r²SCAN+rVV10 gives Y-doped wurtzite Al0.67Sc0.33N with Y on 16.7% of cation sites ((0001) epitaxial film, biaxial strain of +2%, alloy modelled by one Al24Sc16Y8N48 SQS, spatially uniform P reversal passing through hexagonal BN-like layers) a ½ΔP on switching, c-axis component of 72.8 μC/cm2, an average anion displacement relative to the cations of 0.728 Å and a path-averaged Z* per anion of -3.16 e.